Simulation summary

formula	space group	method	result
BaYAgTe3	Cmcm	HSE06+D3	calculated least direct gap 1.59 eV; density 6.56 g/cm³; energy above competing phases -44 meV/atom
In(NH3)2F3	C2/m	the Bethe-Salpeter equation (on r2SCAN's bands)	total oscillator strength of the first bright exciton 3.35 per nm³; height of the lowest singlet exciton above the lowest triplet 691.6 meV; best-polarised oscillator strength of the first bright exciton 10.0 per nm³; binding energy of the lowest singlet exciton by the Bethe-Salpeter equation 1.261 eV; separation of the first bright exciton from the lowest singlet 241 meV
δ-Pd2Al3	-	rev-vdW-DF2	formation energy -0.78 eV per atom
Ca4Ga2As2S3	R-3m	r²SCAN	highest vibration at Γ, without the longitudinal shift 332 cm⁻¹; frequency of the strongest infrared line 230 cm⁻¹; share of the strongest infrared line in the strength of all 42 %; strength of the strongest infrared line 2002 km/mol per formula unit; strength per volume of all the infrared lines 18.76 km/mol per Å³
TlNbSeBr4	C2	r2SCAN, at 0 K, by one route	spontaneous polarisation 38.5 μC/cm²
KBi	P4/mmm	vdW-DF-cx	states at Fermi level 0.378 per eV per atom
BaSn2V2O8	R-3m	r²SCAN	electron effective mass 2.33 electron masses
Cu2MnHfS4	Pm	r2SCAN+rVV10	calculated least direct gap 0.32 eV